Formula  Method  Remark  Result
lone Ta ad-atom on Ru(10-10)  transition-state theory on RPBE with PBEsol's prefactor  the same calculation in r2SCAN+rVV10 missed its lab check on barriers; the slab's magnetism may be an artefact  rate per path of hopping in the easiest direction (25 °C) 4.4e+07 s⁻¹; rate per path of hopping in the easiest direction (100 °C) 4.3e+08 s⁻¹; rate per path of hopping in the easiest direction (250 °C) 6e+09 s⁻¹; rate per path of hopping in the easiest direction (400 °C) 2.5e+10 s⁻¹
isolated W adatom on Rh(111) under 1.5% biaxial tensile strain  transition-state theory on r2SCAN+rVV10 with PBEsol's prefactor  not checked against measurements; the slab's magnetism may be an artefact  rate per path of hopping in the easiest direction (25 °C) 30000 s⁻¹; rate per path of hopping in the easiest direction (100 °C) 1.2e+06 s⁻¹; rate per path of hopping in the easiest direction (250 °C) 8e+07 s⁻¹; rate per path of hopping in the easiest direction (400 °C) 8.2e+08 s⁻¹
lone Zn ad-atom on Ag(111)  transition-state theory on RPBE with r2SCAN+rVV10's prefactor  the same calculation in r2SCAN+rVV10 missed its lab check on barriers; only a scale, as the barrier is under 3 kT  rate per path of hopping in the easiest direction (25 °C) 3.4e+11 s⁻¹; rate per path of hopping in the easiest direction (100 °C) 4.6e+11 s⁻¹; rate per path of hopping in the easiest direction (250 °C) 6.4e+11 s⁻¹; rate per path of hopping in the easiest direction (400 °C) 7.8e+11 s⁻¹
a single Sn adatom on diamond(111), with one H on each top C atom  transition-state theory on rev-vdW-DF2  the same calculation in r2SCAN+rVV10 missed its lab check on barriers; the search for paths was incomplete; a saddle lies slightly off the traced path; the prefactor is assumed, and may be tenfold off; only a scale, as the barrier is under 3 kT  rate per path of hopping in the easiest direction (25 °C) 5.1e+12 s⁻¹; rate per path of hopping in the easiest direction (100 °C) 6.7e+12 s⁻¹; rate per path of hopping in the easiest direction (250 °C) 9.8e+12 s⁻¹; rate per path of hopping in the easiest direction (400 °C) 1.3e+13 s⁻¹
lone F ad-atom on Mo(211)  transition-state theory on PBEsol with r2SCAN+rVV10's prefactor  the same calculation in r2SCAN+rVV10 missed its lab check on barriers  rate per path of hopping in the easiest direction (25 °C) 1.6e+06 s⁻¹; rate per path of hopping in the easiest direction (100 °C) 3.5e+07 s⁻¹; rate per path of hopping in the easiest direction (250 °C) 1.2e+09 s⁻¹; rate per path of hopping in the easiest direction (400 °C) 8.1e+09 s⁻¹
isolated Ru adatom on Au(111) under 1.5% biaxial tensile strain  transition-state theory on PBEsol with r2SCAN+rVV10's prefactor  not checked against measurements  rate per path of hopping in the easiest direction (25 °C) 3.6e+10 s⁻¹; rate per path of hopping in the easiest direction (100 °C) 8.5e+10 s⁻¹
single Re adatom on Cl-terminated Si(111) (one Cl per surface Si atom)  transition-state theory on PBEsol with r2SCAN+rVV10's prefactor  the same calculation in r2SCAN+rVV10 missed its lab check on barriers; it has partly or wholly broken a bond of the surface  rate per path of hopping in the easiest direction (25 °C) 3.6e-10 s⁻¹; rate per path of hopping in the easiest direction (100 °C) 9.7e-06 s⁻¹; rate per path of hopping in the easiest direction (250 °C) 1.1 s⁻¹; rate per path of hopping in the easiest direction (400 °C) 700 s⁻¹